First-principles data

formula & case & theory & remark & core-level Hf 4f7/2 binding energy (from the vacuum level of the adsorbate-free surface, calibrated to one measured line) [eV] \\
\hline
hydroxylated m-HfO$_{2}$($\bar{1}$11) with terminal and bridging OH coverages of 2.3 and 2.3 nm⁻² & surface Hf atom (bonded to 7 O; 1.8 Å below the adsorbate-free surface's top heavy atom) beside intact adsorbed NbCl5, coverage 0.76 per nm² & HSE06 ΔSCF on r2SCAN+rVV10 geometries & its lab check passed, but had no case like this; its calibration, in a metal, may not carry over; a bond of the surface opens; less sure for a transition metal in a compound & 21.49 \\